First-principles data

HISS predicts that an O vacancy holding one H in amorphous In-Si-Zn oxide (In:Si:Zn = 3:1:2) (12 sampled sites that can trap electrons, Fermi level at the conduction band minimum) (remark: a learned potential made the glass; not checked against measurements) has a share of sites whose stable charge is +1 of 92 % and a share of sites whose stable charge is -1 of 8 %.

DFT-r2SCAN predicts that an O vacancy holding one H in amorphous In-W oxide (In:W = 5:1) (12 sampled sites that can trap electrons, Fermi level at the conduction band minimum) (remark: a learned potential made the glass; not checked against measurements; single trapped electrons weren't searched, and may be lower in hybrids) has a share of sites whose stable charge is +1 of 100 %.

HISS predicts that interstitial H in amorphous Sn-Zn-O with an Sn/Zn atomic ratio of 1/2 (18 sampled sites that can trap electrons, Fermi level at the conduction band minimum) (remark: a learned potential made the glass; not checked against measurements) has a share of sites whose stable charge is +1 of 83 % and a share of sites whose stable charge is -1 of 17 %.